Within DFT (r2SCAN), Mg$_{6}$AuIn$_{2}$ in No. 189 is found to have an elastic constant (C11) of 102 GPa, an elastic constant (C12) of 32.9 GPa, an elastic constant (C13) of 32.3 GPa, an elastic constant (C33) of 66.0 GPa and an elastic constant (C44) of 17.8 GPa.